Calculated properties

## ZnCd$_{2}$PbSe$_{4}$ (space group #6), +2.4% biaxial strain in the (001) plane, other dimensions held
GLLB-SC results
computed minimum direct energy gap: 1.714 eV

## ordered Mg$_{0.5}$Hg$_{0.5}$Se (space group #31)
hybrid DFT (HSE06) results
computed minimum direct energy gap: 1.332 eV